We ran r²SCAN+rVV10 on the reaction O-SbI2* + H2O → O-SbI(OH)* + HI (co-reactant's ligand exchange; following O-H* + SbI3 → O-SbI2* + HI; the grafted Sb is bonded to one O of the surface) on α-cristobalite SiO2(101) terminated by 4.9 non-geminal single silanol groups per nm² (in-plane supercell area 1.63 nm²) and found that its bond distance of the new Sb-O bond in the product state is 1.95 angstrom and its bond distance of the new H-O bond in the product state is 0.98 angstrom.